First-principles data

PbSiSn2 (Pmm2), -1.5% biaxial strain parallel to (001)
functional: LDA (VWN)
remark: doubtful
N(E) within ~0.2 eV of E_F: 0.150 states/eV per atom

TaW (Cmme), -1% biaxial strain parallel to (100)
functional: r²SCAN
N(E) within ~0.2 eV of E_F: 0.664 states/eV per atom
Fermi velocity averaged over the Fermi surface: 6.136 10⁵ m/s
energy relative to the unstrained structure: 4.038 meV/atom
avg. in-plane stress (+ = tension): -4.142 GPa

IS4Ti2Y (P4/mmm)
functional: GGA-PBEsol
N(E) within ~0.2 eV of E_F: 0.483 states/eV per atom

Bi3Ga2In (I-4m2), +1% biaxial strain parallel to (001)
functional: PBEsol+D3(BJ)
N(E) within ~0.2 eV of E_F: 0.137 states/eV per atom

CrPtPdNi (Cmmm)
functional: GGA-PBE
N(E) within ~0.2 eV of E_F: 1.210 states/eV per atom
electron spin polarization in an energy window around E_F: 44.58 %
largest single-site spin moment (m_max): 2.384 μB

AgAl3 (Pm-3m), in the unit cell of Pt3Ag
functional: SCAN
N(E) within ~0.2 eV of E_F: 0.337 states/eV per atom
Fermi velocity averaged over the Fermi surface: 12.75 10⁵ m/s

Ga2Ge2LiMg (P3m1), +4.5% [0001]/[1-100] shear strain
functional: AM05
N(E) within ~0.2 eV of E_F: 0.292 states/eV per atom
energy relative to the unstrained structure: 3.304 meV/atom
σ_shear: 1.302 GPa

HfN3Ru2 (P-3m1)
functional: r²SCAN
N(E) within ~0.2 eV of E_F: 0.556 states/eV per atom

AuNi3PtZn3 (P-4m2), -0.8% biaxial strain parallel to (100)
functional: LDA
remark: doubtful: the average over energy may be far from the value at the Fermi level itself, and can even change the other way
N(E) within ~0.2 eV of E_F: 0.665 states/eV per atom

ordered Ge0.75Sn0.25 (P2/m)
functional: GGA-PBEsol
N(E) within ~0.2 eV of E_F: 0.097 states/eV per atom

Cu3Te2 (P4mm), +1.5% biaxial strain parallel to (001)
functional: GGA-PBEsol
N(E) within ~0.2 eV of E_F: 0.407 states/eV per atom
energy relative to the unstrained structure: 2.455 meV/atom
avg. in-plane stress (+ = tension): 1.440 GPa

ordered In0.5Al0.5Te (R-3m), -2.4% uniaxial deformation along [11-20]
functional: GGA-PBE
N(E) within ~0.2 eV of E_F: 0.180 states/eV per atom
Fermi velocity averaged over the Fermi surface: 6.725 10⁵ m/s
energy relative to the unstrained structure: 2.385 meV/atom
stress along the uniaxial loading direction (positive for tension): -1.167 GPa

Al7Cu (Pmmm)
functional: GGA-PBEsol
N(E) within ~0.2 eV of E_F: 0.393 states/eV per atom

CN3Nb2V2 (Imm2)
functional: LDA+SOC
N(E) within ~0.2 eV of E_F: 0.510 states/eV per atom

Cd7Si (P4/mmm)
functional: r²SCAN
N(E) within ~0.2 eV of E_F: 0.333 states/eV per atom

Ni (nickel) (Fm-3m)
functional: GGA-PBEsol
N(E) within ~0.2 eV of E_F: 1.627 states/eV per atom
Fermi velocity averaged over the Fermi surface: 2.962 10⁵ m/s
electron spin polarization in an energy window around E_F: -79.63 %
VRH shear modulus G: 109.8 GPa
E_Hill: 283.3 GPa
C11: 315.9 GPa
expt.: shear modulus = 76 GPa (electroformed), Young's modulus = 200 GPa (fcc, 298 K), C11 = 246.5 GPa (single crystal, 293 K, adiabatic)